Within DFT-r2SCAN, neutral Cu_Hf in Hf2FePdCu2Al2 (Pmm2, no. 25) (supercell size: 32 atoms) is found to have an average outward displacement of the defect's nearest neighbors of -0.072 Å and a maximum change in position of a host atom of 0.200 Å.
Within DFT-r2SCAN, neutral Zn_Ti (site 1 of 2) in Ti4Pd5Zn (P4/mmm, no. 123) (supercell size: 40 atoms) is found to have an average outward displacement of the defect's nearest neighbors of -0.027 Å and a maximum change in position of a host atom of 0.066 Å.